Simulation summary

With r²SCAN+rVV10, we obtain for VWS2Se2 (space group P-6m2) a mean density of states in a window of roughly ±0.2 eV centred on E_F of 0.269 states/eV per atom, a DOS spin polarization near E_F of -47.52 % and a max. atomic spin moment m_s of 0.968 μB.
With DFT (PBEsol), we obtain for AgNiMn2Sb2 (space group R3m) (on the lattice of Mn2NiCuSb2) a mean density of states in a window of roughly ±0.2 eV centred on E_F of 0.377 states/eV per atom, a DOS spin polarization near E_F of -4.43 % and a max. atomic spin moment m_s of 3.696 μB.